First-principles data

Be1 S5 Zn4 in I-4m2, mobile electrons
functional: HSE06 + spin-orbit coupling
thermoelectric power at 600 K and a carrier density of 1e+18 cm⁻³: -401 μV/K
thermoelectric power at 600 K and a carrier density of 1e+19 cm⁻³: -212 μV/K
thermoelectric power at 600 K and a carrier density of 1e+20 cm⁻³: -81 μV/K

MgIn2GeN4 in I-42m, holes
functional: r2SCAN + spin-orbit coupling
remark: The undoped crystal's own electrons and holes change the coefficient by 10 μV/K or more up to 10¹⁸ per cm³ at 900 K, and the second set's often at heavier doping and lower temperature too. Those values hang on the gap, and on giving electrons and holes the same relaxation time. r2SCAN usually makes a gap too narrow. HSE06 gives these bands a gap of 1.94 eV
thermoelectric power at 600 K and a carrier density of 1e+18 cm⁻³: 732 μV/K
thermoelectric power at 600 K and a carrier density of 1e+19 cm⁻³: 535 μV/K
thermoelectric power at 600 K and a carrier density of 1e+20 cm⁻³: 342 μV/K
thermoelectric power at 600 K and a carrier density of 1e+21 cm⁻³: 180 μV/K